[LAK on r2SCAN geometries] amorphous GaZnO_x (Ga/Zn = 2/1), Ga atom (bonded to 4 O; 3.60 Å from the defect) at an O vacancy with one H 3.0 Å away (charge -1; as H on metal; the missing O was bonded to 2 Ga and 2 Zn; the metals nearest to the vacant site are Ga at 1.1 Å, Ga at 1.7 Å, Zn at 2.5 Å, Ga at 3.2 Å and Zn at 3.4 Å) (remark: such values missed their lab check; a learned potential made the glass; metals trap two of the electrons; includes a lasting rearrangement of the glass): quadrupole coupling C_Q of ⁷¹Ga = 20.9 MHz
[r2SCAN meta-GGA] amorphous InGaO_x (In/Ga = 1/5), Ga atom (bonded to 4 O; 3.95 Å from the defect) at an O vacancy holding two H (charge 0; as two H on metals; the missing O was bonded to 3 Ga; nearest metals Ga at 2.0 Å, Ga at 2.1 Å, Ga at 2.5 Å, Ga at 3.4 Å and In at 3.5 Å) (remark: such values missed their lab check; a learned potential made the glass): quadrupole coupling C_Q of ⁷¹Ga = -15.6 MHz, field-gradient asymmetry η = 0.64